{"compound": "amorphous InGaZnO4 of low density (5.53 g/cm³)", "system": "Ga atom (bonded to 4 O; 2.94 Å from the defect) at interstitial H (charge -1; as H on metal; nearest metals In at 1.7 Å, Ga at 2.9 Å, In at 2.9 Å, Ga at 3.4 Å and Ga at 3.5 Å)", "method": "DFT-r2SCAN", "remark": "not checked against measurements; a learned potential made the glass; usually not the lowest form at this charge; includes a lasting rearrangement of the glass; without the cell's charged background, about 0.2 eV higher per unit of positive charge; with the core hole its sign may differ", "initial-state ΔBE(Ga 1s) vs. the Ga mean in the defect-free film [eV]": 0.01, "initial-state chemical shift of the Ga 1s XPS binding energy from the same atom's defect-free value [eV]": 0.21}
{"compound": "one Sb atom on free-standing pristine monolayer 1H-WS2", "system": "where it lands", "method": "r2SCAN+rVV10", "remark": "this method missed its lab check", "vertical distance from the sheet midplane [Å]": 4.70}
{"compound": "SiO2(101) (α-cristobalite, single SiOH: 4.9 nm⁻²)", "system": "C atom (in C9H17HfN2O3; bonded to 3 H and N; one of 4 alike) of the adsorbed product of the step O-Hf(C5H5)(NMe2)2* + O3 → O-Hf(NMe2)2(C5H5O3)* (earlier: HfCp(NMe2)3 binds at O-H and loses NMe2 as HNMe2), adsorbed at an areal density of 0.61/nm²", "method": "r2SCAN+rVV10", "remark": "the product may have lower forms", "shortest C–H bond [Å]": 1.09, "longest C–H bond [Å]": 1.10, "d_C-N [Å]": 1.46, "height z (z = 0 at the top heavy atom of the adsorbate-free surface) [Å]": 1.6}
{"compound": "Si", "system": "B_Si–Zn_Si, net charge -1 e", "method": "DFT-r2SCAN", "remark": "such values missed their lab check; one k-point can split like atoms by about 0.3 eV; the frozen core may make Si's shifts 10 to 20% too large", "Si 2p ΔBE (initial state, defective minus perfect crystal, 3-atom average at 2.7 Å from the defect center) [eV]": -0.19, "Si 2p ΔBE (initial state, defective minus perfect crystal, 3-atom average at 3.1 Å from the defect center) [eV]": -0.90, "Si 2p ΔBE (initial state, defective minus perfect crystal, 2-atom average at 3.9 Å from the defect center) [eV]": -0.25, "Si 2p ΔBE (initial state, defective minus perfect crystal, 5-atom average at 4.1 Å from the defect center) [eV]": -0.41, "Si 2p ΔBE (initial state, defective minus perfect crystal, 3-atom average at 4.7 Å from the defect center) [eV]": -0.10, "Si 2p ΔBE (initial state, defective minus perfect crystal, 3-atom average at 5.0 Å from the defect center) [eV]": -0.29}